1. interstitial Ca in organosilicate glass (SiCOH), CH3/Si = 1/3, electron chemical potential at midgap: r²SCAN+rVV10 on r²SCAN geometries (remark: not checked against measurements; the glass is a bond-switching model) energetically favoured charge state 2 e